First-principles data

Compound	Space group	Case	Method	DOS within ~0.4 eV of EF [states/eV per atom]
Ca2RuZn3	R-3m	Sr substitutional on Ca (Sr_Ca), 1-in-8 replacement	r2SCAN+rVV10+SOC	0.478